Simulation summary

PET-MAD-S 1.6 (machine-learned potential) run on Sc2TiB6 in P-31m, Hf substituting for Sc, 1 in 12 finished: substitution energy E_sub = -0.56 eV
r²SCAN+rVV10 run on In2GaP2Sb in I-4m2, Pb substituting for In (Pb_In), 1 in 10 (remark: doubtful: it includes the strain energy of another functional's geometry) finished: substitution energy E_sub = 1.50 eV
PBEsol run on SrAuP in P-6m2, Ba substituting for Sr (site 1 of 2), 1 in 12 finished: substitution energy E_sub = 0.10 eV
PBEsol run on LaCo4B in P6/mmm, Zr substituting for La (Zr_La) (18-fold site), 1 in 6 finished: substitution energy E_sub = -0.98 eV
r²SCAN+rVV10 run on LaRhC2 in P41, Pd substituting for Rh, 1 in 8 finished: substitution energy E_sub = 0.56 eV
r2SCAN run on LuVO4 in Cmcm, Ta substituting for vanadium (Ta_V), 1 in 6 finished: substitution energy E_sub = -0.90 eV
r²SCAN+D3(BJ) run on ZrS2I2, Cl substituting for I (Cl_I) in a sheet, 1 in 12 (remark: doubtful: it includes the strain energy of another functional's geometry) finished: substitution energy E_sub = -0.94 eV
PBEsol run on CaCuSn in Pnma, In substituting for Sn (In_Sn), 1 in 8 finished: substitution energy E_sub = 0.51 eV
PBEsol run on TiPd2Zn in I4/mmm, Nb substituting for Ti, 1 in 8 finished: substitution energy E_sub = 1.21 eV
LDA run on RuRhNiAl3 in P4mm, Cd substituting for Al (Cd_Al) (next to 6 Al, 4 Ni and 4 Ru), 1 in 12 (remark: doubtful: it includes the strain energy of another functional's geometry) finished: substitution energy E_sub = 2.25 eV
LDA run on Li4BaAs2 in R-3m, Te substituting for As (Te_As), 1 in 14 (remark: doubtful: it includes the strain energy of another functional's geometry) finished: substitution energy E_sub = -0.41 eV
PBEsol run on orthorhombic LaTaO4, Ba substituting for La (Ba_La), 1 in 4 finished: substitution energy E_sub = 3.76 eV